Computed values

- MnAl [P4/mmm], +3% uniaxial strain along [110]: DFT-r2SCAN average DOS within approximately ±0.2 eV of the Fermi level 0.520 states/eV per atom, mean magnitude of the group velocity on the Fermi surface 5.065 10⁵ m/s, spin polarization P close to the Fermi level -47.05 %, maximum atom-resolved spin moment 2.733 Bohr magnetons, strain-induced change in total energy 5.896 meV atom⁻¹, uniaxial stress σ (positive in tension) 4.796 GPa; vs measured: unstrained MnAl (τ, P4/mmm): ordered moment 1.94 μB (for Mn)
- Co5Al2In [Cmmm]: DFT-PBEsol average DOS within approximately ±0.2 eV of the Fermi level 1.073 states/eV per atom, spin polarization P close to the Fermi level -45.68 %, maximum atom-resolved spin moment 1.699 Bohr magnetons
- Nb3B4 [Immm], +2.4% biaxial strain in the (010) plane: DFT-r2SCAN average DOS within approximately ±0.2 eV of the Fermi level 0.281 states/eV per atom, strain-induced change in total energy 20.99 meV atom⁻¹, half-trace of the in-plane stress tensor (compression negative) 13.20 GPa
- NbRuFeIn [F-43m], under biaxial strain of +3% in the (001) plane, other dimensions fixed: PBEsol+SOC average DOS within approximately ±0.2 eV of the Fermi level 0.321 states/eV per atom, mean magnitude of the group velocity on the Fermi surface 1.858 10⁵ m/s
- Zr<sub>2</sub>FeGaC [P4/mmm]: DFT-PBEsol (remark: not the ground state) average DOS within approximately ±0.2 eV of the Fermi level 0.648 states/eV per atom, spin polarization P close to the Fermi level 8.44 %, maximum atom-resolved spin moment 1.502 Bohr magnetons
- LiZrPdIn [P4/nmm], on the lattice of LiZrNiIn: vdW-DF average DOS within approximately ±0.2 eV of the Fermi level 0.569 states/eV per atom
- TaWZrS<sub>6</sub> [Cm]: rev-vdW-DF2 average DOS within approximately ±0.2 eV of the Fermi level 0.400 states/eV per atom
- Ag<sub>7</sub>Al [Fmmm], +4.5% shear, axes [010] and [100]: DFT-r2SCAN average DOS within approximately ±0.2 eV of the Fermi level 0.271 states/eV per atom, strain-induced change in total energy 5.389 meV atom⁻¹, shear component of the stress tensor 2.309 GPa
- W<sub>3</sub>Mo<sub>2</sub>Ru<sub>3</sub> [Pm], under 20 GPa pressure: M06-SX average DOS within approximately ±0.2 eV of the Fermi level 0.503 states/eV per atom
- Ti<sub>3</sub>Co<sub>7</sub> [C2/m]: DFT (LDA) average DOS within approximately ±0.2 eV of the Fermi level 1.151 states/eV per atom
- TlCoF6 [R-3]: BEEF-vdW (remark: doubtful: the average over energy may be far from the value at the Fermi level itself, and can even change the other way) average DOS within approximately ±0.2 eV of the Fermi level 0.599 states/eV per atom
- TiNb4 [C2/m], +1.6% uniaxial strain along [100], other dimensions held: DFT-PBEsol average DOS within approximately ±0.2 eV of the Fermi level 1.462 states/eV per atom, strain-induced change in total energy 2.936 meV atom⁻¹, uniaxial stress σ (positive in tension) 3.480 GPa
- AgCl<sub>4</sub> [C2/m]: SCAN+rVV10 (remark: doubtful) average DOS within approximately ±0.2 eV of the Fermi level 0.599 states/eV per atom
- PdPt4 [C2/m], -0.5% uniaxial strain along [010]: DFT (LDA) average DOS within approximately ±0.2 eV of the Fermi level 1.900 states/eV per atom
- LaNiAs2 [P4/nmm]: HISS+SOC average DOS within approximately ±0.2 eV of the Fermi level 0.356 states/eV per atom
- NaCl-type indium(III) antimonide, under 1 GPa pressure: DFT-PBEsol average DOS within approximately ±0.2 eV of the Fermi level 0.607 states/eV per atom, mean magnitude of the group velocity on the Fermi surface 10.24 10⁵ m/s
- Sc<sub>2</sub>ZrPd [P4/mmm], +0.5% biaxial strain parallel to (001): LAK (remark: doubtful: the average over energy may be far from the value at the Fermi level itself, and can even change the other way) average DOS within approximately ±0.2 eV of the Fermi level 1.042 states/eV per atom
- ScZrBi [I4/mmm], -1.5% biaxial strain parallel to (110): revTPSS average DOS within approximately ±0.2 eV of the Fermi level 1.054 states/eV per atom
- RhPt<sub>5</sub> [Cmmm], at the lattice parameters of RhRu<sub>5</sub>: DFT-r2SCAN average DOS within approximately ±0.2 eV of the Fermi level 1.534 states/eV per atom, Hill-averaged shear modulus G<sub>H</sub> 121.7 GPa, polycrystalline Young's modulus (Hill) 335.4 GPa, isotropic Poisson ratio (VRH) 0.378, speed of sound (longitudinal, polycrystalline) 5.307 km s⁻¹, polycrystalline shear wave velocity 2.352 km s⁻¹
- Mn5V3 [Cmmm]: DFT-r2SCAN (remark: doubtful) average DOS within approximately ±0.2 eV of the Fermi level 0.249 states/eV per atom, spin polarization P close to the Fermi level 70.83 %, maximum atom-resolved spin moment 3.662 Bohr magnetons
- PdAuBi<sub>2</sub> [P-3m1], under 2 GPa pressure: DFT-PBEsol average DOS within approximately ±0.2 eV of the Fermi level 0.433 states/eV per atom, mean magnitude of the group velocity on the Fermi surface 7.436 10⁵ m/s, Hill-averaged shear modulus G<sub>H</sub> 25.11 GPa, polycrystalline Young's modulus (Hill) 69.81 GPa, c<sub>11</sub> 131.8 GPa, c<sub>12</sub> 101.5 GPa
- YHf4Ni5 [P4/mmm]: DFT-r2SCAN average DOS within approximately ±0.2 eV of the Fermi level 0.761 states/eV per atom
- B20 MnSi [P213]: DFT-r2SCAN average DOS within approximately ±0.2 eV of the Fermi level 0.280 states/eV per atom, spin polarization P close to the Fermi level -51.62 %, maximum atom-resolved spin moment 2.252 Bohr magnetons; vs measured: ordered moment 0.4 μB (cubic B20, for Mn, helimagnetic ordered state)
- TiWAl<sub>6</sub> [C2/m]: revTPSS average DOS within approximately ±0.2 eV of the Fermi level 0.230 states/eV per atom